DFT results

intermetallic Ta2Mo3(110) slab (P4/mmm), film thickness 6.7 Å; DFT-LDA (remark: doubtful: it includes the strain energy of another functional's geometry); E_surf 3.43 J m⁻²
GeTeSe (P21/c); PBEsol+D3(BJ) (remark: doubtful: it includes the strain energy of another functional's geometry); ΔE_f -0.03 eV per atom
BaPt4Si4, (100) film, about 13 Å thick (on the ordered crystal's own axes); mBEEF; electronic DOS in a window of about ±0.2 eV centered on the Fermi energy 0.316 states/eV per atom
palladium indium germanide (Pd5InGe) (P4/mmm), Li at the Pd position (LiPd) (12-fold site), sublattice concentration 1/20; PET-MAD-S 1.6 (machine-learned potential); substitution energy E_sub -0.18 eV
intermetallic Pt4Au, (101)-oriented slab, approximately 10 Å thick, {531} in cubic notation, with palladium replacing the outermost platinum; rev-vdW-DF2; electron work function 5.15 eV
Mn10Ge3Si3 (P-62m), neutral antisite Ge on the Si sublattice (GeSi), 32-atom supercell, referenced to the pure elements; MACE-MPA-0 (machine-learned potential); defect formation energy 0.68 eV
strontium iridium indium oxide (Sr2IrInO6) (C2/m); mBEEF; electronic DOS in a window of about ±0.4 eV centered on the Fermi energy 0.368 states/eV per atom; spin polarization around the Fermi energy -81.21 %; largest on-site spin moment 1.121 μ_B
α-TeO2(100) slab (P41212), film thickness 7.3 Å; DFT-LDA; ionization energy 6.07 eV
intermetallic Lu2Ni2In(100) slab (P4/mbm), film thickness 3.6 Å; r2SCAN meta-GGA; average nearest-neighbor distance ⟨d_NN⟩ 2.519 Å; slab thickness d between the centres of the outermost atoms 2.605 Å; shortest interatomic distance d_min 2.475 Å
Rh4Sn3As (Pm), Pd substituting for Rh (next to 1 As, 2 Rh and 5 Sn), 1 in 16; AM05 (remark: doubtful: it includes the strain energy of another functional's geometry); substitution energy E_sub -0.31 eV
palladium boride (Pd13B2) (P-1), Pt at the Pd position (PtPd) (site 6 of 7), sublattice concentration 1/26; r2SCAN-L (remark: doubtful: it includes the strain energy of another functional's geometry); substitution energy E_sub -0.01 eV
ZnHg2BeSeTe3 (Pm); DFT (PBEsol) (remark: doubtful: the gap is so narrow that the bands may be inverted); m_e* 0.04 m_e